DFT results

We ran r2SCAN on In substituting for Ga complexed with B substituting for Ga (In_Ga–B_Ga) in wurtzite GaN (charge +1, C1 symmetry, local vibrational mode: the 9th highest of 9, in a phonon gap) and found that its squared amplitude of the normalised mass-weighted eigenvector on one N atom at a distance of 1.55 Å from the defect B is 0.25, its fraction of the mode's kinetic energy localized on the defect's B atom is 0.20, its squared amplitude of the normalised mass-weighted eigenvector on one N atom at a distance of 1.52 Å from the defect B is 0.18 and its squared amplitude of the normalised mass-weighted eigenvector on one N atom at a distance of 1.51 Å from the defect B is 0.17. We ran r2SCAN on an interstitial H atom complexed with a vacant La site (H_i–Va_La) in rhombohedral AlLaO3 (R-3c) (charge -2, C2 symmetry, local vibrational mode: the highest of 2, mainly a stretch of O-H) and found that its fraction of the mode's kinetic energy localized on the defect's H atom is 0.94, its squared amplitude of the normalised mass-weighted eigenvector on one O atom at a distance of 0.97 Å from the defect H is 0.06 and its tilt of the defect H atom's oscillation direction away from the c-axis is 90 °.